Calculated properties

## Ca2ZnO3 (P-3m1)
MACE-MPA-0 (machine-learned potential) results
compression modulus: 124 GPa

## Sc2TiZnC (P4/mmm)
MACE-MPA-0 (machine-learned potential) results
compression modulus: 93 GPa